First-principles data

## hydroxylated m-ZrO2(-111) slab with 4.5 bridge-bonded OH per nm² of surface, C atom (bonded to 3 H and N; one of 2 alike) of intact adsorbed HNMe2, 0.75 nm⁻² coverage
HSE06 ΔSCF on r2SCAN+rVV10 geometries results
remark: its lab check passed, but had no case like this
C 1s core-level binding energy (CLBE, from the surface's pre-adsorption vacuum level, aligned to one measured peak): 290.68 eV

## hydroxylated α-Al2O3(0001) slab carrying 15.3 bridging OH groups per square nanometer of surface, C atom (bonded to H, 2 C and Mg; one of 3 alike) of intact adsorbed MgCp2, 0.73 nm⁻² coverage
PBEsol ΔSCF on r2SCAN+rVV10 geometries results
remark: not checked against measurements; partly dissociated, with a bond stretched by over 18%
C 1s BE shift from Cp2Mg vapor (reference atom: C bonded to H, 2 C and Mg): -3.14 eV

## Si, complex of Ni at an interstitial site and a substitutional Se dopant, ground-state structure at each charge state q
DFT-r2SCAN results
lowest of the three principal elastic dipole components, charge +1, Fermi level pinned to the VBM (positive = lattice dilation): 3.4 eV
intermediate principal value of the elastic dipole tensor (positive = expansive) for charge state +1, Fermi level at the VBM: 6.2 eV
P_1 in the +1 charge state for E_F = E_v (elastic dipole principal values ordered P_1 ≥ P_2 ≥ P_3, positive for dilatation of the crystal): 9.1 eV

## H2O2 adsorbed on Ir(111) precovered with 3.1 acac per nm², 1.61 nm² cell, acac: acetylacetonate
r2SCAN+rVV10//rev-vdW-DF2 results
remark: the same calculation in rev-vdW-DF2 missed its lab check on clean surfaces; the layer has a lower arrangement that the search missed; the search may have missed a lower arrangement of the layer
adsorption energy, with more negative values meaning stronger binding: -0.57 eV

## ordered Hf0.5Zr0.5O2 (space group Pc), complex of a substitutional Ta impurity at the Hf site and a substitutional N impurity at the O site, polar orthorhombic phase, Hf and Zr in alternate (001) planes, charge -1, spin 1/2, on the O site with 2 Hf and 2 Zr at a mean 2.19 Å, about C1 symmetry, nucleus: Hf with 7 O at 2.03 to 2.29 Å, 3.82 Å from the atom with the most spin
DFT-HSE06 results
remark: hardly checked against measurements for such a metal; the isotropic part lacks core polarization
Hf-177 isotropic HFCC: 3.14 MHz
¹⁷⁷Hf anisotropic hyperfine parameter b (A∥ = a + 2b): 0.44 MHz

## o-HfO2 (space group Pca21), complex of a substitutional Si impurity at the Hf site and a substitutional Si impurity at the Hf site, q = +1, S = 1/2, approximately C1 symmetry
PBEsol on HSE06 geometries results
remark: a lower, rearranged state exists; the electron may be partly the host's own
net spin magnetization summed over all Hf sites: -0.01 electrons
net spin magnetization summed over all O sites: 1.02 electrons
net spin magnetization summed over all Si sites: -0.01 electrons

## wurtzite ZnO (space group P63mc), Cu on Zn's site next to Ga on Zn's site, charge +1, spin 1/2, about C1 symmetry, nucleus: O with 1 Cu at 1.92 Å and 3 Zn at 1.96 to 2.00 Å, 1.92 Å from the atom with the most spin
DD-PBE0 on HSE06 geometries results
isotropic ¹⁷O HFCC: -12.5 MHz
axial component of the ¹⁷O hyperfine tensor, (A∥ − A_iso)/2: -9.69 MHz
¹⁷O quadrupolar coupling constant C_Q: -0.87 MHz
Voronoi spin population of the atom: 0.052 electrons

## α-cristobalite SiO2(101) with 4.9 single silanols per nm², reaction O-Sn(iPr)(NMe2)2* + H2O → O-Sn(iPr)(NMe2)(OH)* + HNMe2 (co-reactant's ligand exchange; following O-H* + Sn(iPr)(NMe2)3 → O-Sn(iPr)(NMe2)2* + HNMe2; the grafted Sn is bonded to one O of the surface), 1.63 nm² cell
HSE06-D3(BJ)//r2SCAN+rVV10 results
remark: not checked against measurements
E_ads before reaction (negative = bound): -0.68 eV
reaction energy from separated reactants to separated products: -0.09 eV
E(separated products) − E(separated reactants) at the best site found: -0.29 eV
ΔE_rxn from separated reactants to products still adsorbed on the surface: -0.66 eV
volatile by-product desorption energy: 0.58 eV